- FeCo2Zn (space group Fm-3m, No. 225): PBEsol+SOC magnetization M 1.19 μ_B/atom
- CoPdSi2 (space group Pmn21, No. 31), 2/2 superlattice: DFT (PBEsol) electronic density of states near the Fermi level (within about 0.4 eV) 0.337 states/eV per atom
- GaVO4 (space group P2/c, No. 13): HSE06 hybrid DFT enthalpy of formation -2.16 eV/atom
- HfZrGe4 (space group Amm2, No. 38), 1/1 superlattice: BLYP electronic density of states near the Fermi level (within about 0.4 eV) 0.296 states/eV per atom